Simulation summary

Task: estimate the r2SCAN+rVV10 result for RaTe3 (space group P-421m).
Answer: net magnetization 0.00 μB/atom

Q: What does DFT-r2SCAN give for Th2HfNbSb2 (space group Immm)?
A: The cell volume per atom is 26.0 Å^3/atom.

Task: estimate the r2SCAN+rVV10 result for 2H-VSe2.
Answer: cell volume per atom 20.5 Å^3/atom

Q: What does DFT-r2SCAN give for β-LiUO2(AsO4)?
A: The net magnetization is 0.00 μB/atom.